Simulation summary

With r²SCAN, we obtain for interstitial Ru in Si2CN4 [Aea2] (remark: this charge state isn't settled) a distance from the Ru atom to its nearest neighbour, N (charge +2) of 2.12 Å.

With B3LYP-D4/C-PCM, we obtain for the aqueous cleavage of the Ge-Si bond of GeH2-Si on an edge of a ten-atom cage cut from silicon and capped with H, as on a (100) face, with Si elsewhere (a cluster model of SiGe) by HF2⁻ (3 additional explicit water molecules, 1 M etchant, direct pathway without adduct formation) (remark: this method missed its lab check; ωB97M-V's barriers for Ge and SiGe are far above those from measured etch rates) a Gibbs energy rise at 25 °C (between the two points that set ωB97M-V's barrier) of 170.2 kJ/mol.